Calculated properties

We ran r2SCAN on r2SCAN+rVV10 geometries on an N atom (in a molecule with no bond to the surface; bonded to H and 2 Si; accepting an H bond from O, donating an H bond to O) of intact adsorbed SiMe3(NHSiMe3) on amorphous HfO2 bearing 6.7 OH groups per square nanometer (surface concentration Γ = 0.84 nm⁻²) (remark: one small patch, and a learned potential made the glass) and found that its ground-state Bader charge of N is -1.97 e, its Bader charge of N with the core hole (hole charge included) is -1.57 e and its Bader electrons gained by the adsorbate upon core-hole creation (overestimates the charge transfer) is 0.11.
We ran r2SCAN on r2SCAN+rVV10 geometries on a surface N atom (bonded to 3 Ta, and to Si of the adsorbate; 0.1 Å above the adsorbate-free surface's top heavy atom) beside the adsorbed product of the step N-H* + SiMe3(NMe2) → N-SiMe3* + HNMe2 on θ-TaN(0001), with a full layer of NH in the places of the next N (surface concentration Γ = 1.12 nm⁻²) (remark: an idealized termination; the program warned about the relaxation's electronic state; the product may have lower forms) and found that its ground-state Bader charge of N is -1.82 e and its Bader charge of N with the core hole (hole charge included) is -1.49 e.
When an N atom (bonded to 1 Al at 1.90 Å and 4 Ti at 1.97 to 2.37 Å; bonded to the added Al; in the electrode's outer plane) at Al on Ti's site (1.0 Å outside the electrode's outer plane) in a stack of monoclinic ZrO2(010) slab contacted on both sides by TiN(001), with a surplus of 5.5 O atoms nm⁻² is calculated with r²SCAN (remark: one small model of the interface; atoms move off their sites), the ground-state Bader charge of N is -1.82 e.
When the (Ti(Si)–V(N)) defect complex in beta-silicon nitride (space group P63/m) (q = +3, N site (3 × Si, 1.73 Å)) is calculated with r²SCAN, the 3-atom average of the N net atomic charge (Bader) at 1.9 Å from the defect center is -1.99 e, the 2-atom average of the Si net atomic charge (Bader) at 2.9 Å from the defect center is 3.09 e, the Bader effective charge of an individual N atom at a distance of 3.1 Å from the defect center is -2.28 e, the 2-atom average of the N net atomic charge (Bader) at 3.2 Å from the defect center is -2.30 e, the 2-atom average of the Si net atomic charge (Bader) at 3.3 Å from the defect center is 3.08 e and the Bader effective charge of an individual N atom at a distance of 3.3 Å from the defect center is -2.27 e.
When the V_Al–N complex in vanadium aluminum carbide (V2AlC) (space group P63/mmc) (N coordinated by 2 Al and 2 V) is calculated with r²SCAN, the Bader charge on N is -1.94 e and the N Bader volume is 14.4 Å3.
When an N atom (in C6H14N; bonded to 2 C, and to Ti of the surface) of the adsorbed product of the step SiH3(NiPr2) → SiH3* + NiPr2* on bare (110) surface of rutile TiO2 (surface concentration Γ = 0.87 nm⁻²) is calculated with r2SCAN on r2SCAN+rVV10 geometries (remark: the product may have lower forms), the ground-state Bader charge of N is -1.15 e, the Bader charge of N with the core hole (hole charge included) is -1.14 e and the Bader electrons gained by the adsorbate upon core-hole creation (overestimates the charge transfer) is 0.45.
We ran r²SCAN on an N atom (bonded to 4 Ti at 1.97 to 2.21 Å; 2.4 Å from the defect's centre; 0.5 Å into the electrode from the electrode's outer plane) at interstitial F (0.6 Å outside the electrode's outer plane) in a stack of monoclinic HfO2(010) slab contacted on both sides by TiN(001), with a surplus of 7.5 O atoms nm⁻² (remark: one small model of the interface; includes a wider rearrangement of the stack; atoms move off their sites) and found that its ground-state Bader charge of N is -1.43 e.
We ran r2SCAN on r2SCAN+rVV10 geometries on an N atom (bonded to 2 C and Zr, and to Cu of the surface; one of 2 alike) of intact adsorbed Zr(NEtMe)4 on bare Cu(111) (coverage 0.67 per nm²) and found that its ground-state Bader charge of N is -1.25 e, its Bader charge of N with the core hole (hole charge included) is -1.21 e and its Bader electrons gained by the adsorbate upon core-hole creation (overestimates the charge transfer) is 0.50.